Calculated properties

Formula	Space group	Case	Theory	Result
Mn2Fe5Al	R-3m	(01-18) surface, slab: large	RPBE	adsorption energy of atomic oxygen at the GGA-RPBE level -1.384 eV
orthorhombic SnAg3	-	(0 0 1) face	RPBE	adsorption energy of atomic oxygen at the GGA-RPBE level 1.56 eV; CO adsorption energy using the revised PBE functional of Hammer, Hansen and Nørskov -0.02 eV; RPBE adsorption energy of O relative to that of CO 1.58 eV